[TPSS] scheelite-type barium tungsten oxide (space group I4_1/a), Ge_W, 1 in every 4 substituted: computed max. energy gap near E_F = 3.989 eV, computed ε(lowest unoccupied) − ε(highest occupied) = 0.471 eV
[hybrid DFT (HSE06)] LiNbO3-type magnesium metatitanate (space group R3c): computed max. energy gap near E_F = 5.139 eV, computed ε(lowest unoccupied) − ε(highest occupied) = 5.139 eV; vs expt.: MgTiO3 (R-3): band gap 3.7 eV (298 K)
[DD-r²SCANH] Rb3KZn2Ge2 (space group Pm), H_i^0, simulation box of 32 atoms: computed max. energy gap near E_F = 0.559 eV, maximum spin magnetic moment on a single atom = 0.028 μ_B
[DFT (LDA)] SrMgZn2F8 (space group Cmmm), Al substituting for Zn, 1 in 8: computed max. energy gap near E_F = 4.306 eV, computed ε(lowest unoccupied) − ε(highest occupied) = 0.000 eV
[hybrid DFT (HSE06)] CsAcSSe (space group R3m): computed max. energy gap near E_F = 3.513 eV, computed ε(lowest unoccupied) − ε(highest occupied) = 3.513 eV
[DD-RSH-CAM] LaOH (space group F-43m), Li_i^0, simulation box of 24 atoms: computed max. energy gap near E_F = 3.988 eV, computed ε(lowest unoccupied) − ε(highest occupied) = 0.000 eV, maximum spin magnetic moment on a single atom = 0.097 μ_B
[DSH] ScNiF5 (space group C2/c), Ni_Sc^0, simulation box of 28 atoms (remark: not the ground state; doubtful): computed max. energy gap near E_F = 4.599 eV
[MN15] CuHgF5 (space group P-1), Cd_Hg, 1 in every 4 substituted (remark: doubtful): computed max. energy gap near E_F = 3.551 eV
[DFT (PBEsol)] KP2BiSe6 (space group P2_1), Sn_Bi, 1 in every 4 substituted (remark: doubtful: the moment doesn't fit the electron count, so bands are partly filled on this k-mesh): computed max. energy gap near E_F = 1.527 eV, computed ε(lowest unoccupied) − ε(highest occupied) = 0.000 eV
[hybrid DFT (HSE06)] ilmenite-type zinc metatitanate, Co_Zn, 1 in every 8 substituted: computed max. energy gap near E_F = 3.912 eV, computed ε(lowest unoccupied) − ε(highest occupied) = 3.912 eV, net magnetic moment of the simulation cell (spin only) = 3 μ_B, maximum spin magnetic moment on a single atom = 2.713 μ_B; vs expt.: undoped ZnTiO3 (R-3): band gap 3.1 eV
[hybrid DFT (HSE06)] BaLaCuSe3 (space group Pnma): computed max. energy gap near E_F = 1.982 eV, computed ε(lowest unoccupied) − ε(highest occupied) = 1.982 eV
[DD-r²SCANH] Li3RuO4 (space group P2/c): computed max. energy gap near E_F = 2.659 eV, computed ε(lowest unoccupied) − ε(highest occupied) = 2.659 eV, maximum spin magnetic moment on a single atom = 1.700 μ_B